Sr4Fe3O10 in P-1, #2; r2SCAN+U; formation energy -2.27 eV/atom
SrRh2Sn in P63/mmc, #194; DFT (r2SCAN); mean Bader charge (Sr) 1.39 e; mean Bader charge (Rh) -0.80 e; mean Bader charge (Sn) 0.21 e
K2MnP2S7 in P-1, #2; r2SCAN+rVV10 shifted to the HSE06 gap; theoretical onset above band gap 0.00 eV; onset of direct absorption at 10 per μm 2.46 eV; direct absorption at 589 nm 3.0 per μm; efficiency of an ideal solar cell 0.5 μm thick by direct absorption 31.8 %
CaGaSnH in P3m1; r2SCAN shifted to the HSE06 gap; refractive index at long wavelengths 3.71; electronic permittivity 13.8; refractive index at 589 nm 4.92; birefringence at long wavelengths 0.586; birefringence at 589 nm 1.080; onset of direct absorption at 1 per μm 1.58 eV
LiMoO2 in C2/m, #12; r2SCAN+U; bulk modulus 103 GPa
Ba2PtZrO6 in Fm-3m; DFT (r2SCAN); field gradient Vzz (Ba) 0.00 ×10²¹ V/m²; field gradient Vzz (Pt) 0.00 ×10²¹ V/m²; field gradient Vzz (Zr) 0.00 ×10²¹ V/m²; field gradient Vzz (O) 11.3 ×10²¹ V/m²; field gradient's asymmetry (O) 0.00; quadrupole coupling size (O) 6.97 MHz
V2O3(OH) in Pm, #6; hybrid DFT (HSE06); theoretical least direct gap 1.82 eV
CuMn5Br12 in C2/m, #12; r2SCAN+U+rVV10; hole mass (along b) 3.5 m_e; hole mass (at 5° from a) 6.4 m_e; hole mass (at 5° from the normal to the ab plane) 15 m_e